First-principles data

- Tl [P6_3/mmc, #194], DFT-r2SCAN optimised crystal structure: r²SCAN+SOC ⟨vF⟩ 12.7 ×10⁵ m/s
- hafnium nickel phosphide (HfNiP) [Pnma, #62], r2SCAN-relaxed structure, b < a < c: LAK ⟨vF⟩ 3.18 ×10⁵ m/s